Relaxed structures from a DFT study of C on Sb's site at the Sb core of the 30° Shockley partial in AlSb (F-43m)

They can include metastable forms and reference structures, such as a clean host or a free molecule. Learned potentials proposed many of the starting structures, and made any amorphous part.

The defect in the dipole's cell (Al288CSb287, charge -1), relaxed in r2SCAN:
576
Lattice="23.3494 -21.4254 1.0394 22.1577 21.4254 -0.9375 0 0 17.4789" pbc="T T T"
Sb 13.615 10.246 -0.399
Al 16.156 11.127 -0.262
Al 31.315 11.189 -0.332
Sb 18.69 6.613 -0.21
Sb 26.312 6.674 -0.179
Al 21.221 7.524 -0.176
Al 28.828 7.571 -0.239
Sb 21.215 10.209 -0.191
Sb 28.809 10.249 -0.244
Al 23.742 11.108 -0.186
Sb 16.185 13.811 -0.234
Al 18.725 14.698 -0.157
Al 26.276 14.686 -0.181
Sb 23.861 3.105 -0.091
Al 18.716 3.916 -0.136
Al 26.377 3.999 -0.119
Sb 23.755 13.789 -0.148
Sb 18.796 17.376 -0.064
Sb 26.314 17.364 -0.099
Al 23.972 0.432 0.04
Al 21.337 18.284 -0.038
Al 15.96 0.227 0.07
C 14.08 -0.487 0.151
Al 29.265 -3.12 0.253
Al 14.136 -2.528 0.262
Sb 31.914 -7.57 0.424
Sb 34.465 -3.91 0.416
Al 11.738 -6.744 0.495
Al 34.445 -6.616 0.525
Sb 11.855 -4.095 0.495
Sb 9.185 -7.571 0.638
Al 6.666 -3.151 0.767
Al 37.027 -3.063 0.91
Sb 6.772 -0.458 0.917
Al 4.31 0.478 1.041
Sb 44.909 -0.459 1.164
Al 42.407 0.452 1.231
Sb 4.631 3.14 1.318
Sb 37.195 -0.402 1.366
Al 7.204 4.001 1.387
Sb 7.252 6.683 1.496
Al 37.578 4.088 1.614
Sb 37.618 6.751 1.653
Al 9.812 7.521 1.701
Al 13.098 0.22 1.774
Sb 12.487 2.92 1.775
Sb 35.071 3.263 1.808
Al 32.584 7.633 1.801
Sb 32.571 10.296 1.827
Al 12.348 11.165 1.762
Al 14.952 3.981 1.934
Sb 14.907 6.663 1.867
Sb 30.093 6.685 1.936
Sb 17.429 10.232 1.933
Al 27.531 11.117 1.948
Sb 10.555 -0.669 1.985
Al 30.153 4.006 2.002
Sb 22.513 6.66 2.015
Al 17.439 7.55 1.957
Al 25.036 7.551 2.004
Sb 25.012 10.226 1.993
Al 19.96 11.122 1.99
Sb 19.98 13.802 2.03
Sb 27.53 13.788 1.983
Al 22.509 14.696 2.047
Sb 32.737 -0.452 2.118
Sb 20.049 3.101 2.066
Sb 27.646 3.107 2.068
Al 22.573 3.986 2.078
Sb 22.568 17.375 2.139
Al 25.096 18.281 2.112
Sb 25.282 -0.459 2.218
Sb 17.584 -0.448 2.196
Al 20.118 0.431 2.197
Al 27.796 0.433 2.18
Sb 20.405 -18.29 2.393
Al 22.928 -17.389 2.357
Sb 22.994 -14.712 2.44
Al 22.983 -6.684 2.449
Sb 22.917 -4.012 2.373
Sb 15.304 -3.894 2.38
Al 17.835 -3.099 2.407
Al 25.438 -3.13 2.38
Al 17.968 -13.787 2.503
Al 25.525 -13.825 2.452
Sb 17.969 -11.114 2.528
Sb 25.548 -11.147 2.483
Al 28.082 -10.264 2.532
Al 20.489 -10.237 2.482
Sb 20.462 -7.565 2.462
Sb 28.072 -7.585 2.502
Al 15.387 -6.589 2.501
Sb 30.563 -4.015 2.481
Al 33.089 -3.077 2.532
Al 30.607 -6.695 2.583
Al 10.428 -3.274 2.588
Al 35.052 0.722 2.617
Sb 33.174 -11.2 2.692
Al 12.935 -10.256 2.667
Sb 12.922 -7.591 2.701
Sb 35.717 -7.559 2.742
Al 7.884 -6.744 2.834
Sb 7.909 -4.085 2.9
Al 38.267 -6.702 2.98
Al 8.248 0.449 2.988
Sb 38.327 -4.021 3.07
Al 40.891 -3.14 3.169
Sb 3.108 -0.461 3.226
Al 0.611 0.458 3.295
Sb 41.155 -0.468 3.397
Al 38.656 0.405 3.502
Sb 8.528 3.074 3.558
Sb 38.804 3.109 3.748
Al 11.136 3.813 3.9
Sb 11.101 6.544 3.897
Al 36.364 7.627 3.856
Al 33.865 4.186 4.002
Sb 33.826 6.827 3.992
Al 13.614 7.535 4.027
Sb 13.613 10.235 3.972
Al 31.308 11.148 4.033
Al 28.826 7.568 4.125
Sb 28.796 10.241 4.123
Al 16.152 11.127 4.107
Sb 16.175 13.815 4.139
Sb 16.247 3.097 4.171
Sb 31.421 3.11 4.174
Al 18.773 3.991 4.235
Al 26.371 3.992 4.245
Sb 18.72 6.669 4.16
Sb 26.311 6.668 4.185
Al 21.248 7.555 4.194
Sb 21.23 10.233 4.177
Al 23.756 11.125 4.182
Sb 23.772 13.804 4.219
Al 18.715 14.697 4.217
Al 26.295 14.699 4.185
Al 31.512 0.412 4.327
Sb 23.857 3.103 4.271
Sb 18.777 17.376 4.317
Sb 26.355 17.379 4.266
Al 21.315 18.283 4.336
Sb 13.87 -0.465 4.403
Sb 21.465 -0.451 4.379
Sb 29.01 -0.463 4.409
Al 16.395 0.423 4.427
Al 23.984 0.431 4.379
Sb 24.177 -18.288 4.536
Al 26.718 -17.39 4.549
Al 21.637 -3.118 4.544
Al 19.148 -17.389 4.595
Sb 26.788 -14.712 4.641
Al 21.732 -13.817 4.633
Sb 24.254 -7.579 4.643
Al 19.194 -6.677 4.646
Sb 19.131 -4.01 4.574
Sb 26.724 -4.024 4.588
Al 14.124 -3.111 4.641
Al 29.251 -3.127 4.63
Sb 19.211 -14.708 4.67
Al 29.332 -13.833 4.709
Sb 21.747 -11.139 4.664
Sb 29.364 -11.148 4.731
Al 24.274 -10.254 4.664
Al 16.705 -10.204 4.711
Sb 16.667 -7.524 4.677
Al 26.784 -6.698 4.672
Sb 14.21 -11.14 4.818
Sb 31.919 -7.568 4.793
Sb 34.483 -3.908 4.782
Al 31.909 -10.267 4.851
Al 11.63 -6.671 4.873
Al 34.452 -6.616 4.892
Sb 11.608 -3.98 4.877
Sb 9.135 -7.61 5.006
Al 6.728 -3.152 5.128
Sb 7.012 -0.471 5.223
Al 35.11 0.721 5.234
Al 37.067 -3.097 5.259
Al 4.476 0.45 5.366
Sb 44.833 -0.458 5.555
Al 42.332 0.457 5.636
Sb 37.429 -0.468 5.714
Sb 4.658 3.123 5.676
Al 7.221 3.99 5.742
Sb 7.262 6.673 5.851
Al 37.604 4.091 5.952
Sb 37.625 6.754 6.02
Al 9.822 7.502 6.049
Sb 35.113 3.24 6.131
Al 12.348 11.163 6.131
Sb 12.414 3.028 6.223
Sb 14.902 6.654 6.244
Al 32.575 7.633 6.204
Sb 32.563 10.291 6.211
Al 14.957 3.967 6.329
Al 30.139 4.007 6.339
Sb 30.082 6.683 6.305
Al 17.438 7.553 6.33
Sb 17.428 10.234 6.303
Al 27.529 11.11 6.32
Sb 20.073 3.112 6.435
Sb 27.634 3.105 6.437
Al 22.592 3.995 6.45
Sb 22.524 6.669 6.385
Al 25.044 7.552 6.372
Sb 25.011 10.226 6.363
Al 19.962 11.122 6.359
Sb 19.984 13.801 6.395
Sb 27.518 13.78 6.36
Al 22.513 14.698 6.411
Sb 32.952 -0.391 6.471
Sb 22.576 17.376 6.497
Al 25.102 18.287 6.466
Sb 17.744 -0.456 6.592
Sb 25.239 -0.462 6.596
Al 20.24 0.441 6.573
Al 27.745 0.43 6.574
Al 22.917 -17.386 6.731
Sb 22.911 -4.012 6.745
Al 12.693 0.4 6.724
Sb 20.388 -18.286 6.769
Sb 22.988 -14.709 6.812
Al 25.519 -13.816 6.824
Sb 20.457 -7.567 6.836
Al 22.977 -6.684 6.819
Sb 15.373 -4.025 6.826
Sb 30.587 -3.995 6.846
Al 17.874 -3.124 6.757
Al 25.431 -3.131 6.751
Al 17.971 -13.779 6.865
Sb 17.964 -11.104 6.892
Sb 25.547 -11.138 6.854
Al 28.085 -10.257 6.905
Al 20.488 -10.238 6.853
Sb 28.08 -7.575 6.872
Al 15.422 -6.692 6.896
Al 33.119 -3.043 6.889
Al 12.932 -10.281 7.006
Sb 12.923 -7.623 6.999
Al 30.619 -6.681 6.952
Sb 33.18 -11.215 7.053
Sb 35.713 -7.561 7.114
Al 7.872 -6.764 7.215
Al 10.386 -3.278 7.179
Sb 7.873 -4.105 7.307
Al 38.261 -6.699 7.361
Sb 38.308 -4.015 7.467
Sb 3.143 -0.453 7.522
Al 40.87 -3.131 7.551
Al 0.642 0.459 7.612
Al 8.023 0.473 7.552
Sb 10.395 -0.663 7.797
Sb 41.064 -0.452 7.818
Al 38.556 0.481 7.962
Sb 8.477 3.102 7.958
Sb 38.786 3.158 8.133
Al 36.358 7.625 8.225
Al 11.075 3.897 8.34
Al 33.862 4.059 8.346
Sb 11.078 6.6 8.295
Sb 13.615 10.24 8.342
Sb 33.848 6.731 8.352
Al 13.612 7.542 8.404
Al 31.292 11.143 8.407
Sb 31.384 3.134 8.533
Sb 18.728 6.68 8.53
Al 28.82 7.554 8.5
Sb 21.229 10.236 8.549
Sb 28.788 10.226 8.496
Al 16.156 11.127 8.478
Sb 16.185 13.811 8.505
Al 31.588 0.469 8.614
Sb 16.275 3.108 8.552
Sb 23.862 3.103 8.649
Al 18.796 4.006 8.604
Al 26.375 3.993 8.621
Sb 26.305 6.667 8.56
Al 21.255 7.56 8.564
Al 23.754 11.122 8.553
Sb 23.757 13.798 8.592
Al 18.725 14.698 8.583
Al 26.276 14.689 8.558
Sb 26.306 17.364 8.641
Sb 29.074 -0.452 8.744
Sb 18.796 17.377 8.675
Al 21.337 18.285 8.701
Sb 21.476 -0.452 8.799
Al 16.564 0.449 8.79
Al 23.985 0.43 8.779
Sb 24.187 -18.288 8.896
Al 26.729 -17.393 8.907
Al 21.639 -3.122 8.922
Sb 14.104 -0.482 8.878
Al 19.144 -17.376 8.974
Sb 19.204 -14.692 9.045
Sb 26.794 -14.715 9
Al 21.729 -13.813 9.006
Sb 21.747 -11.136 9.036
Al 24.273 -10.249 9.035
Sb 24.255 -7.572 9.012
Al 19.189 -6.683 9.024
Al 26.786 -6.69 9.039
Sb 19.128 -4.012 8.955
Sb 26.73 -4.013 8.955
Al 14.144 -3.161 9.031
Al 29.261 -3.12 8.992
Al 29.342 -13.846 9.074
Sb 29.366 -11.159 9.098
Al 16.703 -10.24 9.098
Sb 16.673 -7.57 9.088
Sb 14.187 -11.131 9.194
Al 31.913 -10.285 9.218
Sb 31.917 -7.581 9.162
Al 11.687 -6.863 9.234
Sb 11.715 -4.235 9.24
Sb 34.464 -3.912 9.156
Al 34.446 -6.62 9.264
Sb 9.136 -7.629 9.378
Al 6.654 -3.153 9.508
Al 37.027 -3.065 9.649
Sb 6.714 -0.462 9.669
Al 4.266 0.482 9.782
Sb 44.911 -0.458 9.904
Al 42.408 0.454 9.969
Sb 37.196 -0.402 10.105
Sb 4.626 3.139 10.062
Al 7.202 3.998 10.145
Sb 7.25 6.679 10.24
Al 37.577 4.089 10.355
Sb 37.616 6.753 10.395
Sb 35.07 3.263 10.548
Al 9.811 7.507 10.462
Al 32.581 7.622 10.543
Al 12.348 11.16 10.505
Sb 12.454 3.05 10.595
Sb 14.912 6.669 10.615
Sb 32.565 10.282 10.568
Sb 10.454 -0.673 10.734
Al 14.978 3.988 10.712
Al 30.15 4.001 10.743
Sb 30.089 6.678 10.678
Al 17.445 7.562 10.703
Al 25.042 7.554 10.747
Sb 17.43 10.242 10.677
Sb 25.011 10.228 10.735
Al 19.963 11.127 10.733
Al 27.53 11.114 10.69
Sb 27.523 13.785 10.724
Sb 20.067 3.111 10.814
Sb 27.643 3.104 10.811
Al 22.587 3.994 10.823
Sb 22.521 6.668 10.758
Sb 19.981 13.806 10.771
Al 22.51 14.699 10.789
Sb 32.734 -0.452 10.856
Al 27.787 0.43 10.926
Sb 22.567 17.376 10.88
Al 25.094 18.282 10.856
Sb 17.72 -0.451 11.038
Sb 25.27 -0.458 10.974
Al 20.222 0.441 10.989
Sb 20.404 -18.288 11.13
Al 22.928 -17.388 11.095
Sb 22.916 -4.009 11.121
Al 17.874 -3.12 11.142
Al 25.439 -3.128 11.123
Al 12.84 0.43 11.068
Sb 22.994 -14.711 11.179
Al 25.525 -13.824 11.19
Sb 25.546 -11.146 11.221
Al 20.486 -10.237 11.226
Sb 20.458 -7.566 11.212
Sb 28.07 -7.585 11.239
Al 22.98 -6.682 11.192
Sb 15.373 -4.023 11.233
Sb 30.561 -4.017 11.217
Al 17.965 -13.779 11.25
Sb 17.962 -11.103 11.286
Al 28.082 -10.264 11.269
Al 15.417 -6.691 11.289
Al 30.607 -6.697 11.318
Al 33.087 -3.077 11.27
Sb 33.176 -11.211 11.439
Al 12.932 -10.279 11.412
Sb 12.919 -7.619 11.447
Al 10.411 -3.286 11.358
Al 35.051 0.722 11.354
Sb 35.718 -7.563 11.482
Al 7.876 -6.755 11.578
Sb 7.894 -4.093 11.642
Al 38.267 -6.704 11.721
Al 8.18 0.448 11.743
Sb 38.328 -4.022 11.809
Al 40.892 -3.141 11.909
Sb 3.1 -0.461 11.98
Al 0.605 0.458 12.041
Sb 41.158 -0.469 12.136
Al 38.658 0.405 12.242
Sb 8.533 3.069 12.313
Sb 38.804 3.108 12.488
Al 36.364 7.628 12.601
Al 33.865 4.186 12.744
Sb 11.092 6.55 12.684
Sb 33.827 6.827 12.736
Sb 13.612 10.233 12.715
Al 11.139 3.818 12.771
Al 13.61 7.532 12.781
Al 31.308 11.145 12.774
Sb 16.246 3.093 12.942
Sb 31.422 3.11 12.915
Sb 18.719 6.667 12.903
Sb 26.311 6.667 12.93
Al 21.247 7.554 12.936
Al 28.826 7.567 12.868
Sb 21.23 10.232 12.919
Sb 28.796 10.239 12.865
Al 16.151 11.127 12.853
Al 23.755 11.124 12.925
Sb 16.175 13.814 12.881
Al 26.295 14.698 12.929
Sb 23.857 3.103 13.02
Al 18.771 3.989 12.979
Al 26.371 3.991 12.99
Sb 23.771 13.803 12.961
Al 18.715 14.697 12.96
Sb 26.354 17.378 13.008
Al 31.512 0.412 13.067
Sb 18.777 17.376 13.058
Al 21.315 18.282 13.079
Sb 29.011 -0.463 13.151
Sb 21.466 -0.449 13.199
Al 16.406 0.42 13.21
Al 23.986 0.431 13.153
Sb 24.174 -18.288 13.276
Al 19.148 -17.389 13.334
Al 26.714 -17.388 13.293
Sb 19.134 -4.006 13.333
Sb 26.724 -4.024 13.33
Al 21.641 -3.118 13.297
Sb 19.211 -14.707 13.412
Sb 26.786 -14.711 13.38
Al 21.732 -13.817 13.373
Sb 21.747 -11.139 13.406
Al 24.274 -10.254 13.403
Sb 24.254 -7.578 13.383
Al 19.193 -6.673 13.399
Al 26.784 -6.698 13.411
Al 14.125 -3.123 13.421
Al 29.251 -3.127 13.369
Sb 13.887 -0.468 13.439
Al 29.33 -13.831 13.452
Sb 29.363 -11.146 13.469
Al 16.704 -10.199 13.486
Sb 31.918 -7.565 13.53
Sb 16.666 -7.518 13.497
Sb 34.483 -3.908 13.519
Sb 14.21 -11.14 13.57
Al 31.907 -10.264 13.59
Al 11.627 -6.674 13.612
Al 34.452 -6.615 13.629
Sb 11.606 -3.984 13.63
Sb 9.134 -7.614 13.747
Al 6.726 -3.154 13.877
Al 37.067 -3.097 13.998
Sb 7.01 -0.474 13.994
Al 35.112 0.72 13.971
Al 4.477 0.45 14.12
Sb 44.834 -0.459 14.303
Al 42.333 0.454 14.378
Sb 4.655 3.125 14.419
Sb 37.43 -0.469 14.452
Al 7.218 3.992 14.487
Sb 7.259 6.678 14.594
Al 37.605 4.09 14.693
Sb 37.627 6.753 14.763
Al 9.812 7.529 14.809
Sb 35.115 3.239 14.871
Al 32.578 7.643 14.947
Al 12.347 11.169 14.871
Sb 12.464 2.846 15.046
Sb 14.895 6.638 14.987
Sb 30.087 6.689 15.047
Sb 17.425 10.222 15.045
Sb 32.568 10.303 14.954
Al 14.919 3.947 15.104
Al 30.142 4.011 15.081
Sb 22.516 6.66 15.127
Al 17.427 7.537 15.074
Al 25.038 7.549 15.115
Sb 25.01 10.223 15.105
Al 19.957 11.115 15.102
Al 27.529 11.111 15.063
Sb 19.983 13.796 15.136
Sb 27.523 13.781 15.102
Sb 32.955 -0.392 15.21
Sb 20.055 3.101 15.182
Sb 27.638 3.107 15.179
Al 22.577 3.986 15.195
Al 22.512 14.695 15.153
Sb 22.577 17.374 15.239
Al 25.104 18.286 15.21
Al 27.755 0.432 15.321
Sb 25.252 -0.463 15.353
Al 20.14 0.433 15.367
Sb 20.388 -18.289 15.507
Al 22.915 -17.387 15.471
Sb 22.913 -4.014 15.494
Al 17.845 -3.097 15.492
Al 25.433 -3.132 15.496
Sb 17.609 -0.439 15.452
Sb 22.989 -14.71 15.551
Al 17.974 -13.784 15.611
Al 25.519 -13.816 15.564
Sb 17.97 -11.111 15.648
Sb 25.548 -11.138 15.592
Al 28.085 -10.255 15.643
Al 20.49 -10.235 15.597
Sb 20.46 -7.564 15.584
Sb 28.081 -7.574 15.61
Al 22.981 -6.686 15.562
Sb 30.588 -3.993 15.584
Al 33.12 -3.042 15.628
Sb 12.923 -7.597 15.746
Al 30.619 -6.678 15.689
Al 15.391 -6.592 15.69
Sb 15.319 -3.896 15.673
Sb 33.174 -11.194 15.798
Al 12.935 -10.26 15.752
Sb 35.713 -7.557 15.853
Al 10.396 -3.274 15.948
Al 7.877 -6.76 15.959
Sb 7.883 -4.105 16.048
Al 13.019 0.184 16.019
Al 38.26 -6.697 16.101
Sb 38.308 -4.013 16.207
Al 40.87 -3.131 16.292
Sb 3.151 -0.454 16.275
Al 8.101 0.493 16.288
Al 0.649 0.458 16.358
Sb 10.471 -0.668 16.575
Sb 41.062 -0.452 16.559
Al 38.554 0.479 16.701
Sb 8.507 3.124 16.691
Sb 38.787 3.155 16.873
Sb 11.083 6.602 17.026
Al 36.36 7.631 16.965
Al 11.126 3.896 17.064
Al 33.865 4.063 17.086
Sb 33.851 6.736 17.092
Al 13.611 7.549 17.138
Sb 16.191 2.963 17.292
Sb 31.388 3.136 17.272
Al 31.597 0.472 17.354
Sb 21.458 -0.454 17.539
Sb 29.088 -0.452 17.484
Sb 24.186 -18.289 17.636
Al 26.726 -17.392 17.647
Al 19.147 -17.383 17.713
Sb 26.792 -14.714 17.741
Al 21.732 -13.815 17.746
Sb 19.106 -3.994 17.696
Sb 26.736 -4.016 17.696
Al 21.621 -3.124 17.662
Sb 19.21 -14.703 17.784
Al 29.338 -13.842 17.813
Sb 29.365 -11.155 17.837
Sb 21.752 -11.138 17.775
Al 24.278 -10.251 17.775
Al 16.698 -10.221 17.838
Sb 24.261 -7.575 17.752
Sb 16.667 -7.546 17.83
Al 19.185 -6.663 17.763
Al 26.791 -6.692 17.779
Sb 14.188 -11.123 17.934
Al 31.907 -10.269 17.959
